Simulation summary

In2 Ni1 in #225, neutral H interstitial, 24-atom supercell, Ni-rich conditions by optB88-vdW (remark: doubtful: it includes the strain energy of another functional's geometry) -> defect formation enthalpy ΔHf 0.57 eV
Hg1 S3 Se1 Zn3 in #156, neutral S-on-Se antisite, 32-atom simulation cell, with respect to the elemental phases by PBEsol -> defect formation enthalpy ΔHf -0.29 eV
Ga1 In3 S1 Se3 in #156, neutral Ga vacancy, 32-atom simulation cell, with respect to the elemental phases by r2SCAN (remark: doubtful: it includes the strain energy of another functional's geometry) -> defect formation enthalpy ΔHf 2.47 eV
Ba1 Ge1 In2 Si1 in #107, neutral Ge vacancy, 25-atom simulation cell, with respect to the elemental phases by PET-OMAD-S (machine-learned potential) (remark: doubtful: it relaxed to a cell whose proportions differ from the given one's by over 8%) -> defect formation enthalpy ΔHf 0.33 eV
SnGe3 in P3m1, neutral Ge interstitial, 36-atom cell, Sn-rich by LDA (remark: doubtful: it includes the strain energy of another functional's geometry) -> defect formation enthalpy ΔHf 2.06 eV
Br1 I1 Li2 in #156, neutral Li vacancy (next to 3 Br and 1 I), 36-atom simulation cell, with respect to the elemental phases by PBEsol -> defect formation enthalpy ΔHf 3.81 eV
pyrargyrite silver orthothioantimonite, neutral Sb vacancy, 28-atom simulation cell, with respect to the elemental phases by PBE -> defect formation enthalpy ΔHf 2.94 eV
Al1 C4 Hf1 Zr2 in #47, neutral Al-on-Hf antisite, 32-atom simulation cell, with respect to the elemental phases by PET-OMAD-S (machine-learned potential) -> defect formation enthalpy ΔHf 3.90 eV